HSE06 hybrid DFT run on heterostructure of SiO2 on 4H-SiC with (11-20) substrate orientation, O atom (bonded to 1 C at 1.45 Å and 1 Si at 1.68 Å with an angle of 118°; 2.3 Å from the defect's centre; 0.5 Å into the amorphous SiO2 from the interface) at an O vacancy (charge 0; 0.6 Å into the amorphous SiO2 from the interface) in a stack (remark: one small model of the interface) finished: ground-state O partial charge from intrinsic atomic orbitals = -0.65 e